Computed values

| Compound | Functional | Remark | Result |
|---|---|---|---|
| interstitial H in amorphous Sn-Zn oxide (Sn:Zn = 1:1) | DD-PBE0 | a learned potential made the glass; not checked against measurements; some of its traps are shallow in r2SCAN, and may ionise in a larger cell | σ of ε(+1/-1) over sites 0.27 eV; σ of ε(+1/-1) over sites, after any downhill hop at each charge 0.26 eV |
| an O vacancy in amorphous In-Ga oxide (In:Ga = 2:1) | r2SCAN meta-GGA | a learned potential made the glass; not checked against measurements; the RPA puts such levels lower in energy; some of its traps are shallow in r2SCAN, and may ionise in a larger cell; leaves out sites that trap nothing; at some sites another trap is over 1 eV lower | σ of ε(+2/0) over sites 0.34 eV |
| H_i in a-In-Mg-Zn-O (In:Mg:Zn = 3:1:2) | HSE06 hybrid DFT | a learned potential made the glass; not checked against measurements; the RPA puts such levels lower in energy | standard deviation across defect sites of the +1/-1 thermodynamic transition level (non-hydride configurations excluded at charge -1) 0.25 eV |
| V_O in a-In-W-Zn-O (In:W:Zn = 3:1:2) | r2SCAN meta-GGA | a learned potential made the glass; not checked against measurements; the RPA puts such levels lower in energy; single trapped electrons weren't searched, and may be lower in hybrids; some of its traps are shallow in r2SCAN, and may ionise in a larger cell; at some sites another trap is over 1 eV lower | σ of ε(+2/0) over sites 0.36 eV; σ of ε(+2/0) over sites, after any downhill hop at each charge 0.27 eV |
| O vacancy filled by one H in amorphous Ga-Sn-Zn oxide, Ga:Sn:Zn atomic ratio 1:2:4 | HSE06 (relaxed in HSE06) | a learned potential made the glass; not checked against measurements; the RPA puts such levels lower in energy; some of its traps are shallow in r2SCAN, and may ionise in a larger cell; at some sites another trap is over 1 eV lower | σ of ε(+1/-1) over sites 0.23 eV; σ of ε(+1/-1) over sites, after any downhill hop at each charge 0.27 eV |
| Cl_O in amorphous Ga-Zn oxide (Ga:Zn = 1:2) | HISS | a learned potential made the glass; not checked against measurements; some of its traps are shallow in r2SCAN, and may ionise in a larger cell | σ of ε(+1/-1) over sites 0.29 eV |
| V_O–2H complex in low-density a-InGaZnO₄ (4.75 g/cm³) | HISS | a learned potential made the glass; not checked against measurements | σ of ε(+2/0) over sites 0.19 eV; σ of ε(+2/0) over sites, after any downhill hop at each charge 0.18 eV |